AgCrTaO5 [C2/c] by r²SCAN -> largest spin moment on one atom 1.840 μB
Sr$_{2}$CdFeO$_{4}$ [I4/mmm] by BLYP -> largest spin moment on one atom 2.563 μB